DFT results

Task: estimate the HSE06 result for RhCo7 (space group P-6m2).
Answer: density of states within about 0.2 eV of the Fermi level 0.352 states/eV per atom, spin polarisation near the Fermi level -47.06 % and largest spin moment on one atom 2.153 μB